Simulation summary

- NH₃ on Mo(110) with 2.7 preadsorbed N(CH₃)₂ per nm², surface cell area 1.12 nm²: rev-vdW-DF2 nearest surface Mo distance from adsorbate N 2.31 angstrom, largest N-H bond length inside the adsorbate 1.03 angstrom